First-principles data

Pt$_{9}$SnZn$_{2}$ (space group P4/mmm, no. 123), neutral C at an interstitial site (C$_{\mathrm{i}}$), 24-atom cell, from the pure elements
functional: HSE
remark: doubtful: it includes the strain energy of another functional's geometry
E$_{f}$: 2.35 eV